Calculated properties

Crystal, Space group, Method, Remark, Result
Ge3SeSn2Te4, "R3m, no. 160", MACE-MPA-0 (machine-learned potential), -, VRH shear modulus G 12.56 GPa; aggregate Young's modulus Y (VRH) 32.71 GPa; elastic modulus C11 63.81 GPa; elastic modulus C12 19.82 GPa; elastic modulus C13 20.11 GPa; elastic modulus C33 25.95 GPa
Cd4Hg2S3Te3, "Cm, no. 8", Stillinger-Weber (force field), -, "VRH shear modulus G 23.17 GPa; aggregate Young's modulus Y (VRH) 60.37 GPa; ν_H 0.303; polycrystalline longitudinal sound velocity 3.600 km s⁻¹; speed of sound (shear waves, polycrystal) 1.914 km s⁻¹; Debye temperature from elastic constants 207.0 K"
KSScTe, "C2/m, no. 12", MACE-MPA-0 (machine-learned potential), "doubtful: the cells may differ in a second way, such as a distortion that only some of them made, so their differences needn't come from the stated change", VRH shear modulus G 17.16 GPa; aggregate Young's modulus Y (VRH) 43.48 GPa
CdIn2GeAs4, I-42m, MACE-MPA-0+D3(BJ) (machine-learned potential), -, VRH shear modulus G 19.82 GPa; aggregate Young's modulus Y (VRH) 53.48 GPa; elastic modulus C11 77.80 GPa; elastic modulus C12 53.32 GPa; elastic modulus C13 51.26 GPa; elastic modulus C33 66.14 GPa
Al2O5Sr2, "Ima2, no. 46", rigid-ion Morse (force field), -, "VRH shear modulus G 37.46 GPa; aggregate Young's modulus Y (VRH) 102.7 GPa; ω_max(Γ) of the simulation cell 841.4 cm-1; ν_H 0.371; polycrystalline longitudinal sound velocity 6.338 km s⁻¹; speed of sound (shear waves, polycrystal) 2.869 km s⁻¹"
Ag3CuHg2Sn2Te8, "C2, no. 5", PET-MAD-S 1.6 (machine-learned potential), -, VRH shear modulus G 12.20 GPa; aggregate Young's modulus Y (VRH) 33.43 GPa; ω_max(Γ) of the simulation cell 177.6 cm-1; enthalpy of mixing ΔH_mix from the I-42m end members Cu2HgSnTe4 and Ag2HgSnTe4 1.113 meV per atom; ν_H 0.370; polycrystalline longitudinal sound velocity 3.036 km s⁻¹
NiPdPt2Zr4, "Pm, no. 6", SevenNet-l3i5 (machine-learned potential), -, VRH shear modulus G 25.55 GPa; aggregate Young's modulus Y (VRH) 72.39 GPa; ω_max(Γ) of the simulation cell 210.2 cm-1; enthalpy of mixing ΔH_mix from the Pmn21 end members Zr2PtPd and Zr2PtNi -8.445 meV per atom; ν_H 0.416; polycrystalline longitudinal sound velocity 4.192 km s⁻¹
Ag5CuNiZn, "Pmmm, no. 47", MACE-MPA-0 (machine-learned potential), -, VRH shear modulus G 29.45 GPa; aggregate Young's modulus Y (VRH) 80.01 GPa; ω_max(Γ) of the simulation cell 173.1 cm-1; enthalpy of mixing ΔH_mix from the P4/mmm end members NiCu6Zn and NiAg6Zn 34.95 meV per atom; ν_H 0.358; polycrystalline longitudinal sound velocity 3.754 km s⁻¹